{"compound": "Ge3O8Zr", "space_group": "P-42m", "method": "PBEsol", "density [g/cm^3]": 6.022, "average nearest-neighbor distance [Å]": 1.838, "length of lattice vector a [Å]": 4.709, "cell parameter along the c axis [Å]": 5.435, "Ge-site bond length averaged over the 4 nearest neighbours [Å]": 1.832}
{"compound": "Hf3VFe8", "space_group": "R3m", "method": "r2SCAN", "remark": "doubtful", "density [g/cm^3]": 10.16, "average nearest-neighbor distance [Å]": 2.585, "length of lattice vector a [Å]": 4.926, "cell parameter along the c axis [Å]": 24.10, "V-site bond length averaged over the 16 nearest neighbours [Å]": 2.906}
{"compound": "AsP2Pb2SbZn2", "space_group": "P1", "method": "r2SCAN", "density [g/cm^3]": 6.264, "average nearest-neighbor distance [Å]": 2.485, "length of lattice vector a [Å]": 5.957, "b-axis lattice constant [Å]": 5.965, "cell parameter along the c axis [Å]": 7.318, "Pb-site bond length averaged over the 4 nearest neighbours [Å]": 2.725}
{"compound": "zinc-blende ZnSe", "space_group": "F-43m", "system": "started as R3m", "method": "r2SCAN", "density [g/cm^3]": 5.272, "average nearest-neighbor distance [Å]": 2.453, "length of lattice vector a [Å]": 5.666, "closest interatomic contact involving zinc [Å]": 2.453, "experiment": "density = 5.26 g/cm³ (theoretical density), a = 5.667 Å (cubic)"}
{"compound": "Ag2BaCu2EuGe4", "space_group": "C222", "method": "PBEsol", "density [g/cm^3]": 7.766, "average nearest-neighbor distance [Å]": 2.688, "length of lattice vector a [Å]": 6.137, "b-axis lattice constant [Å]": 10.43, "cell parameter along the c axis [Å]": 6.167, "Ba-site bond length averaged over the 16 nearest neighbours [Å]": 3.369}
{"compound": "CaCl6Si", "space_group": "Fm-3m", "method": "HSE06", "density [g/cm^3]": 1.925, "average nearest-neighbor distance [Å]": 2.274, "length of lattice vector a [Å]": 9.896, "Ca-site bond length averaged over the 6 nearest neighbours [Å]": 2.741}
{"compound": "BiHgNaSr", "space_group": "F-43m", "system": "(001) biaxial strain, ε = -1.5%", "method": "HSE06", "density [g/cm^3]": 7.100, "average nearest-neighbor distance [Å]": 3.406, "shortest bond length from Hg to its first coordination sphere [Å]": 3.406, "largest Hg–ligand distance in the first coordination shell [Å]": 3.406, "ε_zz (z normal to the (001) plane) [%]": 0.824}
{"compound": "Ti3TaC3", "space_group": "Cmcm", "method": "r2SCAN", "density [g/cm^3]": 7.362, "average nearest-neighbor distance [Å]": 2.117, "length of lattice vector a [Å]": 8.712, "b-axis lattice constant [Å]": 8.630, "cell parameter along the c axis [Å]": 4.327, "Ta-site bond length averaged over the 3 nearest neighbours [Å]": 2.170}
{"compound": "CHg2LaOs2", "space_group": "P4/mmm", "method": "r2SCAN", "density [g/cm^3]": 14.11, "average nearest-neighbor distance [Å]": 2.473, "length of lattice vector a [Å]": 4.150, "cell parameter along the c axis [Å]": 6.372, "Hg-site bond length averaged over the 5 nearest neighbours [Å]": 2.756}
{"compound": "O6TaYZr", "space_group": "P-31c", "method": "r2SCAN", "density [g/cm^3]": 6.358, "average nearest-neighbor distance [Å]": 2.041, "length of lattice vector a [Å]": 5.371, "cell parameter along the c axis [Å]": 9.555, "Zr-site bond length averaged over the 6 nearest neighbours [Å]": 2.098}
{"compound": "Cu2Si2PBi3", "space_group": "C2", "method": "r2SCAN", "density [g/cm^3]": 6.948, "average nearest-neighbor distance [Å]": 2.403, "length of lattice vector a [Å]": 11.94, "b-axis lattice constant [Å]": 6.329, "cell parameter along the c axis [Å]": 5.627, "β (conventional cell) [deg]": 109.0}
{"compound": "Al5As3P2", "space_group": "I-4m2", "method": "r2SCAN", "density [g/cm^3]": 3.200, "average nearest-neighbor distance [Å]": 2.417, "length of lattice vector a [Å]": 3.958, "cell parameter along the c axis [Å]": 27.94, "Al-site bond length averaged over the 4 nearest neighbours [Å]": 2.422}
{"compound": "Pd2Se", "space_group": "P63/mmc", "method": "r2SCAN", "density [g/cm^3]": 9.286, "average nearest-neighbor distance [Å]": 2.561, "length of lattice vector a [Å]": 3.686, "cell parameter along the c axis [Å]": 8.872, "Se-site bond length averaged over the 6 nearest neighbours [Å]": 2.561}
{"compound": "rock-salt ZnS", "space_group": "Fm-3m", "system": "started as rocksalt", "method": "r2SCAN", "density [g/cm^3]": 4.985, "average nearest-neighbor distance [Å]": 2.532, "length of lattice vector a [Å]": 5.064, "closest interatomic contact involving zinc [Å]": 2.532, "experiment": "ZnS (wurtzite, P63mc): density = 4.102 g/cm³"}
{"compound": "Mn7Pt", "space_group": "P-6m2", "method": "PBEsol", "density [g/cm^3]": 11.02, "average nearest-neighbor distance [Å]": 2.432, "length of lattice vector a [Å]": 5.030, "cell parameter along the c axis [Å]": 3.987, "Mn-site bond length averaged over the 12 nearest neighbours [Å]": 2.488}
{"compound": "MgPo4Zn3", "space_group": "P-43m", "method": "HSE06", "density [g/cm^3]": 6.596, "average nearest-neighbor distance [Å]": 2.774, "length of lattice vector a [Å]": 6.431, "Zn-site bond length averaged over the 4 nearest neighbours [Å]": 2.762}